Formula  Case  Functional  Remark  Result
clean TiN(100)  reaction [C2H6N]* + Ru(EtCp)(dmpd) → dmpd* + [C2H6N]Ru(EtCp)* (Ru(EtCp)(dmpd) = (2,4-dimethylpentadienyl)(ethylcyclopentadienyl)ruthenium) at a full inhibitor layer of bis(dimethylamino)dimethylsilane (bound by SiMe2(NMe2)2 → SiC4H12N* + C2H6N*; 1.1 per nm²), less one molecule per cell,, 1.78 nm² cell  rev-vdW-DF2//r2SCAN+rVV10  not checked against measurements; a structure isn't fully relaxed; its electronic state is in doubt; other bonds change too  reaction energy (from the separated reactants to the adsorbed products) 0.70 eV
the reaction Al(CH3)2Cl* → Al(CH3)Cl* + CH3* on Mo(321)  -  rev-vdW-DF2  a lower path, on which other bonds change too, may exist; it probably has a faster way to split; further bonds break past the saddle  Al-C distance in the transition state (breaking bond) 2.43 Å; magnitude of the transition state's imaginary frequency (rigid slab) 143 cm-1; net Bader charge on the adsorbate in the transition state -0.45 e; zero-point correction to the forward barrier -0.02 eV
unimolecular decomposition LaCl3(C2H4)⁻ → C2H4 + LaCl3⁻ in vacuum  -  ωB97M-V//ωB97X-D3(BJ)  not checked against measurements  dissociation energy at 0 K 1.09 eV
TaBr3 adsorbed on Si-terminated TaSi2(10-12)  -  r2SCAN+rVV10//rev-vdW-DF2  the same calculation in rev-vdW-DF2 missed its lab check on binding energies; the surface itself rearranges  harmonic free energy of adsorption at 10 Pa (200 °C) -3.21 eV; harmonic free energy of adsorption at 10 Pa (300 °C) -2.90 eV; harmonic free energy of adsorption at 10 Pa (400 °C) -2.60 eV
gas-phase dissociative electron attachment e⁻ + Si(NHMe) → Si + NHMe⁻  -  r2SCAN-D4//ωB97X-D3(BJ)  not checked against measurements  thermochemical threshold energy at 0 K 3.79 eV
an isolated pair of neutral Br and Cd atoms  lowest electronic state found, relative to the separate atoms  scalar-relativistic LDA  not checked against measurements  interaction energy (2.2 Å apart) -1.654 eV; interaction energy (2.4 Å apart) -2.055 eV
F in place of one Ti atom 0.4 Å below the Si/Ti-terminated TiSi(210) surface  axes b < c < a, F relaxes off the site  r2SCAN+rVV10 on rescaled rev-vdW-DF2 geometries  the same calculation in rev-vdW-DF2 missed its lab check on pure metals  substitution energy (F taken from gaseous HF minus ½ H2, Ti returned to solid Ti) 1.21 eV; segregation energy (from the like site 5.1 Å deep, negative if this site is favored) -2.93 eV
reaction RhH(PF3)4(g) + AlCl3(g) + H2(g) → RhAl(s) + 4 PF3(g) + 3 HCl(g)  -  optB88-vdW//rev-vdW-DF2  this method missed its lab check, putting depositions too far uphill  electronic reaction energy 2.97 eV; reaction free energy with each gas at 1 bar (200 °C) -0.13 eV; reaction free energy with each gas at 1 bar (300 °C) -0.72 eV; reaction free energy with each gas at 1 bar (400 °C) -1.30 eV